Computed values

crystal & space group & theory & remark & ΔE$_{f}$ [eV per atom] \\
\hline
orthorhombic MgIrP & No. 62 & DFT (LDA) & doubtful: it includes the strain energy of another functional's geometry & -0.66 \\
rhombohedral WSi$_{4}$C$_{5}$ & No. 160 & DFT-r2SCAN & - & -0.10 \\
tetragonal ScFe$_{4}$Ga$_{4}$Al$_{4}$ & No. 139 & DFT-r2SCAN & doubtful & -0.32 \\
triclinic Tl$_{2}$SiSe$_{3}$ & No. 2 & DFT-r2SCAN & - & -0.57 \\
hexagonal SrAu$_{2}$In & No. 194 & WC & doubtful: it includes the strain energy of another functional's geometry & -0.59 \\
monoclinic CaLaAgSe$_{3}$ & No. 11 & DFT-PBEsol & - & -1.49 \\
Pt4S2Se3Te3 & Pm & DFT-r2SCAN & doubtful: it includes the strain energy of another functional's geometry & -0.41 \\
tetragonal Ta$_{4}$Ir & No. 87 & DFT-PBEsol & - & -0.30 \\